First-principles data

Q: What does LDA give for a Bi-on-Te substitution (Bi_Te) in Sn2S2SeTe [P3m1] (under -2% of biaxial strain in the (0001) plane (on the ordered crystal's own axes), 1 in 4)?
A: The ΔE_sub is 0.04 eV.

Task: estimate the PBEsol result for an Al-on-Hg substitution (Al_Hg) in KHgAs [P63/mmc] (1 in 8).
Answer: ΔE_sub 0.32 eV

Task: estimate the rVV10 result for a Ga-on-Sn substitution (Ga_Sn) in α-tin monoxide (under -0.75% of biaxial strain in the (001) plane, 1 in 16) (remark: doubtful: it includes the strain energy of another functional's geometry).
Answer: ΔE_sub 0.51 eV

Task: estimate the LDA result for a Si-on-N substitution (Si_N) (site 3 of 3) in ordered Sc0.8Al0.2N [R-3m] (1 in 20) (remark: doubtful: it includes the strain energy of another functional's geometry).
Answer: ΔE_sub 7.76 eV

Task: estimate the PBEsol result for a Cl-on-N substitution (Cl_N) in Hf4C3N [P4/mmm] (under +1.6% of biaxial strain in the (001) plane, 1 in 4) (remark: doubtful: it includes the strain energy of another functional's geometry).
Answer: ΔE_sub 3.24 eV

Q: What does r²SCAN+D3(BJ) give for a Mo-on-W substitution (Mo_W) (next to 3 S and 3 Se) in ordered WS0.5Se1.5 [P3m1] (1 in 8)?
A: The ΔE_sub is -0.33 eV.

Q: What does AM05 give for a Hg-on-Sr substitution (Hg_Sr) in rock-salt strontium telluride (1 in 16) (remark: doubtful: it includes the strain energy of another functional's geometry)?
A: The ΔE_sub is 4.27 eV.

Q: What does PBEsol give for a La-on-Sr substitution (La_Sr) in tausonite (strontium titanate) (1 in 8) (remark: doubtful)?
A: The ΔE_sub is -1.18 eV.

Q: What does r²SCAN give for a Ge-on-Sb substitution (Ge_Sb) in Na3SbO4 (sodium orthoantimonate) [P-43n] (1 in 4) (remark: doubtful)?
A: The ΔE_sub is 1.02 eV.

Q: What does PBEsol give for a Sn-on-As substitution (Sn_As) in KNa2AsO4 [I-42m] (1 in 4)?
A: The ΔE_sub is 3.47 eV.

Q: What does r²SCAN give for an In-on-Zn substitution (In_Zn) in ScZnAlO4 [R3m] (under -3% of biaxial strain in the (0001) plane (on the ordered crystal's own axes), 1 in 4)?
A: The ΔE_sub is 2.29 eV.

Task: estimate the LDA result for a Sn-on-In substitution (Sn_In) in InS (indium monosulfide) [Pnnm] (1 in 16) (remark: doubtful: it relaxed to a cell whose proportions differ from the given one's by over 8%).
Answer: ΔE_sub 0.67 eV

Task: estimate the PBEsol result for a N-on-C substitution (N_C) (next to 1 Si) in ZrSiC2 [R3m] (under +3.6% of biaxial strain in the (0001) plane (on the ordered crystal's own axes), 1 in 14).
Answer: ΔE_sub -2.48 eV

Task: estimate the r²SCAN result for a Cu-on-Co substitution (Cu_Co) in CaF2-type cobalt disilicide (1 in 8).
Answer: ΔE_sub 1.19 eV

Q: What does PBE give for a P-on-N substitution (P_N) in HfMoCN [P3m1] (1 in 9)?
A: The ΔE_sub is 2.03 eV.

Q: What does LDA give for an Al-on-Mg substitution (Al_Mg) in Cs2Mg2Br3I3 [P-6m2] (1 in 6) (remark: doubtful: it includes the strain energy of another functional's geometry)?
A: The ΔE_sub is 2.52 eV.

Task: estimate the LDA result for an Y-on-Ba substitution (Y_Ba) in BaSb2O6 (barium antimonate) [P-31m] (1 in 6) (remark: doubtful: it includes the strain energy of another functional's geometry).
Answer: ΔE_sub 0.59 eV

Q: What does PBE give for a Ta-on-Hf substitution (Ta_Hf) in HfSSe [P3m1] (1 in 9) (remark: doubtful: it includes the strain energy of another functional's geometry)?
A: The ΔE_sub is 2.06 eV.

Q: What does MACE-MPA-0 (machine-learned potential) give for a S-on-N substitution (S_N) (site 3 of 8) in ordered Ge1.5Si1.5N4 [Pm] (1 in 16)?
A: The ΔE_sub is 2.29 eV.

Q: What does PBEsol give for Re substituting for Fe in bcc Fe [Im-3m] (1 in 32) (remark: doubtful)?
A: The ΔE_sub is 0.02 eV.

Task: estimate the PBEsol result for a C-on-N substitution (C_N) (site 4 of 4) in Mg2GeSiN4 [P21] (1 in 16).
Answer: ΔE_sub 4.05 eV

Task: estimate the PET-MAD-S 1.6 (machine-learned potential) result for Au substituting for Cu in Mg3CuO4 [Pm-3m] (1 in 4).
Answer: ΔE_sub 2.92 eV

Q: What does PBEsol give for La substituting for Th in ThGeO4 [I41/amd] (1 in 6) (remark: doubtful)?
A: The ΔE_sub is 3.65 eV.

Q: What does PBEsol give for a Hg-on-Ga substitution (Hg_Ga) (site 2 of 4) in Ga4Al2As5N [Pm] (1 in 8)?
A: The ΔE_sub is 1.54 eV.

Q: What does r²SCAN give for an Al-on-Si substitution (Al_Si) in orthorhombic TiNiSi [Pnma] (1 in 8) (remark: doubtful: it includes the strain energy of another functional's geometry)?
A: The ΔE_sub is 1.43 eV.

Task: estimate the MACE-MPA-0 (machine-learned potential) result for a Zn-on-Li substitution (Zn_Li) in AgLiTcCl6 [R3] (1 in 4).
Answer: ΔE_sub 1.29 eV

Task: estimate the PET-OMat-S+D3(BJ) (machine-learned potential) result for a Ta-on-Zr substitution (Ta_Zr) (site 1 of 2) in Zr2GeSiO8 [I-4] (1 in 8).
Answer: ΔE_sub 2.05 eV

Q: What does r²SCAN+SOC give for a Bi-on-Si substitution (Bi_Si) in ordered RuGe0.25Si0.75 [R3] (1 in 12) (remark: doubtful: it includes the strain energy of another functional's geometry)?
A: The ΔE_sub is 3.91 eV.

Q: What does PBEsol give for a Pb-on-Li substitution (Pb_Li) in NaLiNb2O6 [R3] (1 in 4) (remark: doubtful: it includes the strain energy of another functional's geometry)?
A: The ΔE_sub is 2.96 eV.

Task: estimate the PET-OMAD-S (machine-learned potential) result for an As-on-Si substitution (As_Si) in C11b molybdenum disilicide (1 in 18).
Answer: ΔE_sub 0.93 eV

Q: What does PBE+D3 give for an In-on-Hg substitution (In_Hg) in ordered Cd0.5Hg0.5Te [P3m1] (1 in 9) (remark: doubtful: it includes the strain energy of another functional's geometry)?
A: The ΔE_sub is -0.20 eV.

Task: estimate the SevenNet-l3i5 (machine-learned potential) result for Al substituting for Si in SrSi2 [P4332] (1 in 16).
Answer: ΔE_sub 0.08 eV